{"compound": "pristine (0001) facet of Co", "system": "ordered monolayer of the thiol C8H18S (R-SH → RS* + ½ H2, R = octyl), 2-molecule cell, 5.44 molecules/nm²", "method": "optB88-vdW on rev-vdW-DF2 geometries", "remark": "not checked against measurements; uncertain by about 0.2 μB", "change in spin moment of the ferromagnetic slab upon adsorption [μB per molecule]": -0.5}